Simulation summary

Ba1 Ca1 S1 Te1 [#11] / PBEsol (remark: doubtful) / CBM effective mass 0.38 m_0
HfZrTiAlN [Pmma], 2 + 2 superlattice / HISS / computed bandgap energy 0.00 eV
Sc2AlGaN4 [Pm], 1 + 1 superlattice / AM05 / computed bandgap energy 2.73 eV
Bi4 Cs1 Pt2 Rb3 [#38] / PBE0 / computed bandgap energy 1.49 eV
cubic SrTiO<sub>3</sub> [#221] / vdW-DF-cx / computed bandgap energy 1.82 eV [observed: band gap = 3.3 eV (perovskite)]
As1 Ge1 Mg1 Sb1 [#81], superlattice with 2/2 periodicity / PET-MAD-S 1.6 (machine-learned potential) / modulus of rigidity (Hill average) 21.66 GPa / isotropic Young's modulus in the Voigt–Reuss–Hill (VRH) scheme 56.46 GPa / VRH Poisson's ratio 0.303 / polycrystalline longitudinal elastic wave velocity v<sub>l</sub> 4.189 km/s / polycrystalline shear wave velocity 2.225 km/s / Debye temperature from elastic constants 244.2 K
C1 Ge1 [#65] / r2SCAN / mass density 4.339 g/cm³ / average nearest-neighbor distance 1.656 angstrom / lattice constant a 3.999 angstrom / unit-cell parameter b 9.900 angstrom / lattice parameter c 3.273 angstrom / average nearest-neighbor distance around Ge (CN = 2) 1.964 angstrom
CaCuAuSn2 [P2/c], 2 + 2 superlattice / r2SCAN / mean density of states in a window of roughly ±0.4 eV centred on E<sub>F</sub> 0.367 states/eV per atom
O4 Ta1 Y1 [#36] / GW (G₀W₀@r2SCAN) / computed bandgap energy 5.44 eV [observed: O4 Ta1 Y1 (phase not stated): optical gap = 5.2 eV (luminescence excitation spectrum)]
Al1 Au1 Ga2 La1 [#44] / PBEsol / atomic volume 20.1 Å3/atom
Nb1 Ru2 Zn1 [#123] / r2SCAN / ΔE<sub>f</sub> -0.32 eV atom⁻¹
B2 Cr1 V1 [#38], superlattice with 1/1 periodicity / BEEF-vdW (remark: doubtful: it includes the strain energy of another functional's geometry) / ΔE<sub>f</sub> -0.69 eV atom⁻¹
Ni2 Pd1 Pt1 Si2 [#99], superlattice with 1/1 periodicity / r2SCAN / mass density 10.43 g/cm³ / average nearest-neighbor distance 2.320 angstrom / lattice constant a 3.544 angstrom / lattice parameter c 6.025 angstrom / average nearest-neighbor distance around Pd (CN = 13) 2.775 angstrom / average nearest-neighbor distance around Pt (CN = 13) 2.773 angstrom
Bi1 Cd1 In1 Se1 [#160] / HSE06 / computed bandgap energy 0.00 eV
Co1 Ni3 Se4 [#215] / PBEsol / lattice constant a 5.213 angstrom / mass density 6.458 g/cm³ / average nearest-neighbor distance 2.290 angstrom / average nearest-neighbor distance around Se (CN = 4) 2.296 angstrom
Cu1 Li1 P2 Sr2 [#25], superlattice with 2/2 periodicity / PBEsol / computed bandgap energy 0.00 eV
Ca2 Cu1 Ni3 Si2 [#156] / HSE06 / atomic volume 17.1 Å3/atom
AgCu6In [P-6m2] / LDA / computed bandgap energy 0.00 eV
Nb1 S2 [#194] / HSE06+D3(BJ) / mean density of states in a window of roughly ±0.4 eV centred on E<sub>F</sub> 0.465 states/eV per atom
Cu2 Mg1 S4 Sn1 [#111] / PBEsol / threshold energy for strong absorption (10 per micrometer) 1.279 eV / optical reflectance for 589 nm light 24.06 % / n at 589 nm 2.724 / k at 589 nm 0.693 / n at 193 nm 2.506 / k at 193 nm 1.753
Ge1 Ru2 Si1 Zr1 [#123], superlattice with 1/1 periodicity / PBEsol / bulk modulus K 193 GPa
CuAl2-type AgIn<sub>2</sub> / HSE06 (remark: doubtful: it includes the strain energy of another functional's geometry) / ΔE<sub>f</sub> -0.05 eV atom⁻¹
Mg3 S2 Se2 Zn1 [#6], superlattice with 2/2 periodicity / GW (G₀W₀@PBEsol) / computed bandgap energy 3.64 eV
Ag1 Cu1 Ir1 Nb1 [#47] / RPA@r2SCAN / ΔE<sub>f</sub> 0.11 eV atom⁻¹